Q: What does PET-OMAD-S (machine-learned potential) give for a neutral tantalum-on-molybdenum antisite defect in TaMoN2 (P-6m2, #187) (36-atom cell, from the pure elements)?
A: The formation energy is -2.0 eV.